Calculated properties

Ni₂CuIn₄ (R-3m) was studied in r2SCAN meta-GGA, where its calculated band gap equals 0.00 eV.

Ga3In2N4Sb (Cm) was studied in r2SCAN meta-GGA, where its volume equals 15.7 Å³/atom.

Li₅PS (P4/mmm) was studied in MS2, where its formation energy equals -1.02 eV/atom.

Within HSE06 hybrid DFT, Na₂MnF₆ (P-31m) (FM ordering) is found to have a formation energy of -2.71 eV/atom.

CaFe2O4-type CaV₂O₄ was studied in DFT (PBEsol) (remark: doubtful: the average over energy may be far from the value at the Fermi level itself, and can even change the other way), where its density of states within about 0.4 eV of the Fermi level equals 0.557 states/eV per atom.

CaCoF₅ (C2/m) was studied in AK13, where its largest spin moment on one atom equals 3.194 μB.

C7H8N2O2 (P-1) was studied in DFT-LDA (remark: doubtful), where its electron effective mass equals 6.92 m_e.

NbF4 (I4/mmm) (+1% biaxial strain in the (001) plane) was studied in vdW-DF3-opt1, where its density of states within about 0.2 eV of the Fermi level equals 0.652 states/eV per atom, its energy relative to the unstrained cell equals 2.268 meV/atom and its mean in-plane stress, positive in tension equals 2.941 GPa.

ZnFe₂O₄ (Imma) was studied in vdW-DF-cx, where its magnetic moment equals 0.01 μB/atom.

OsSe₂Br₁₂ (C2/m) was studied in optB88-vdW, where its largest spin moment on one atom equals 1.161 μB.

CaBi₂TiO₆ (R3) was studied in QSGW, where its onset of strong absorption (10 per μm) equals 4.839 eV, its reflectance at 589 nm equals 15.38 %, its refractive index at 589 nm equals 2.291, its extinction coefficient at 589 nm equals 0.000, its refractive index at 193 nm equals 2.896 and its extinction coefficient at 193 nm equals 1.523.

Hf₃Ti₂Se₉Te (P3m1) was studied in HSE06 hybrid DFT, where its calculated band gap equals 0.00 eV.

Ba₃Fe₂CuO₈ (Pmmm) was studied in DFT (PBEsol), where its magnetic moment equals 0.53 μB/atom.

Fe₂CoGe (F-43m) ((110) plane strained biaxially by -2%) was studied in MACE-MPA-0 (machine-learned potential), where its energy relative to the unstrained cell equals 11.94 meV/atom and its mean in-plane stress, positive in tension equals -8.421 GPa.

Within PET-OMAD-S (machine-learned potential), PbHg₄S₃Se₂ (C2/m) is found to have a bulk modulus of 68 GPa.

Within DFT (PBEsol), MgCd₂Zn₄Te₇ (R3m) is found to have a volume of 30.4 Å³/atom.

Within r2SCAN meta-GGA, AlGaV₂O₈ (Cm) (remark: doubtful) is found to have an electron effective mass of 2.17 m_e.

C₄H₁₁NO₂ (P2₁/c) (under an applied pressure of 4.5 GPa) was studied in CHGNet 0.3.0+D3(BJ) (machine-learned potential) (remark: without LO-TO splitting), where its highest zone-center phonon equals 3369 cm-1.

HfVS3Te (P3m1) (-3% biaxial strain in the (0001) plane) was studied in r2SCAN-L, where its magnetic moment equals 0.20 μB/atom.

Mn₆ZnSnN₂ (P4/mmm) was studied in HSE06 hybrid DFT, where its largest spin moment on one atom equals 3.812 μB.

In6N2P3As (P3m1) was studied in DFT (PBEsol) (remark: without LO-TO splitting), where its highest zone-center phonon equals 505 cm-1.

Within vdW-DF-C09, Pd₇In (I4/mmm) (under an applied pressure of 2.5 GPa) is found to have a density of states within about 0.2 eV of the Fermi level of 1.252 states/eV per atom.

Rb₃NaS₂ (P-4m2) was studied in DFT (PBEsol), where its calculated smallest direct gap equals 1.981 eV.

Within r2SCAN meta-GGA, Sc6TeO12 (R-3) (at 12 GPa) is found to have a volume of 10.8 Å³/atom.